Simulation summary

orthorhombic CaLaInSn (Pmmm, No. 47) was studied in r2SCAN (remark: metallic, and in good metals electrons carry most of the heat), where its B/G ratio equals 1.61, its longitudinal sound velocity vL equals 3.85 km/s, its sound velocity vT (shear mode) equals 2.24 km/s, its Debye-averaged speed of sound equals 2.49 km/s, its θD equals 240 K and its κph,min equals 0.49 W m⁻¹ K⁻¹.
hexagonal Ta2Mn3Ge (P63/mmc, No. 194) was studied in r2SCAN, where its K0 equals 180 GPa.
tetragonal NiCoTeO6 (P42nm, No. 102) was studied in r2SCAN+U, where its B/G ratio equals 1.95, its longitudinal sound velocity vL equals 7.25 km/s, its sound velocity vT (shear mode) equals 4.00 km/s, its Debye-averaged speed of sound equals 4.46 km/s, its θD equals 616 K and its κph,min equals 1.8 W m⁻¹ K⁻¹.
monoclinic Sc2HfZrAs4 (P2/m, No. 10) was studied in r2SCAN, where its DOS(EF) (with SOC) equals 0.42 per eV per atom.